Simulation summary

rhodium silicide (RhSi) in No. 62 was studied in r2SCAN, where its mean Bader charge of Rh equals -0.81 e and its mean Bader charge of Si equals 0.81 e.